Computed values

A Si atom (bonded to 3 O at 1.64 to 1.65 Å and 1 Si at 2.49 Å; 1.4 Å from the defect's centre; 4.1 Å into the amorphous SiO2 from the interface) at an O vacancy (charge 0; 5.2 Å into the amorphous SiO2 from the interface) in a stack of model 2 of the SiO2/Si(001) interface was studied in HSE06 ΔSCF (remark: atoms' shifts narrowly missed their lab check; one small model of the interface; the frozen core made Si's shifts 12% too large in test molecules; includes this model's interface dipole), where its silicon 2p core-electron binding energy relative to its average inside the Si with the defect absent equals 3.56 eV.